* perovskite modification of KNbO3, (111) epitaxial film at a biaxial misfit strain of -2%, R3m phase, pseudocubic axes chosen so that a ≤ b ≤ c: DFT (LDA) (remark: not checked against measurements) avg. Nb polar shift ∥ a 0.068 Å, mean polar displacement Δ_Nb along b 0.072 Å, average polar displacement of Nb along c 0.072 Å